{"formula": "Ru(0001) with one hcp-bound O atom per four top-layer Ru atoms (2×2 periodicity)", "case": "surface Ru atom (bonded to 9 Ru, and to N of the adsorbate; 1.1 Å below the adsorbate-free surface's top heavy atom) beside intact adsorbed HNEt2, surface concentration Γ = 0.99 nm⁻²", "xc": "RPBE ΔSCF on r2SCAN+rVV10 geometries", "remark": "its lab check passed, but had no case like this", "Ru 3d5/2 core-level binding energy (CLBE, Fermi-level reference, aligned to one measured peak) [eV]": 279.68, "ΔE_B(Ru 3d5/2) relative to the substrate line [eV]": -0.32}
{"formula": "Ir(111), with a quarter layer of O in fcc hollows (2×2)", "case": "Ru atom (in C7H9Ru; bonded to 5 C, and to O and 3 Ir of the surface) of the adsorbed product of the step Ru(EtCp)2 → Ru(EtCp)* + EtCp*, coverage 0.98 per nm²", "xc": "PBEsol ΔSCF on r2SCAN+rVV10 geometries", "remark": "its lab check passed, but had no case like this; its calibration, in a metal, may not carry over; the product may have lower forms; less sure for a transition metal in a compound", "Ru 3d5/2 core-level binding energy (CLBE, Fermi-level reference, aligned to one measured peak) [eV]": 279.92}
{"formula": "hydroxylated (0001) surface of α-Al2O3 with a bridging OH density of 15.3 nm⁻²", "case": "Ru atom (in a molecule with no bond to the surface; bonded to 10 C) of intact adsorbed (benzene)(1,3-cyclohexadiene)ruthenium, surface concentration Γ = 0.73 nm⁻²", "xc": "r2SCAN ΔSCF on r2SCAN+rVV10 geometries", "remark": "its lab check passed, but had no case like this; its calibration, in a metal, may not carry over; less sure for a transition metal in a compound", "Ru 3d5/2 BE (vs. E_vac of the adsorbate-free surface, one-point calibration to experiment) [eV]": 284.43}